First-principles data

At the hybrid DFT (HSE06) level, FrNaS (space group P4/nmm) shows a computed band gap of 3.03 eV.
At the hybrid DFT (HSE06) level, CaEuCu2Sb2 (space group P-3m1) shows a computed band gap of 0.00 eV.